Hg2Zn3S2Te3 (Imm2), +1% uniaxial strain parallel to [100]; GGA-PBEsol; energy relative to the unstrained structure 0.475 meV/atom; tension-positive uniaxial stress 0.571 GPa
Ga3AlP2As2 (P3m1), +2.4% strain along the [1-100] axis, no transverse cell relaxation; r2SCAN meta-GGA; energy relative to the unstrained structure 5.804 meV/atom; tension-positive uniaxial stress 3.536 GPa
Si (Ia-3), -1.6% biaxial strain in the (001) plane; SCAN; energy relative to the unstrained structure 6.806 meV/atom; average in-plane normal stress (+ tensile, − compressive) -3.756 GPa
CuAlTe2 (I-42d), -1.5% biaxial strain in the (100) plane; GGA-PBEsol; energy relative to the unstrained structure 2.822 meV/atom; average in-plane normal stress (+ tensile, − compressive) -1.139 GPa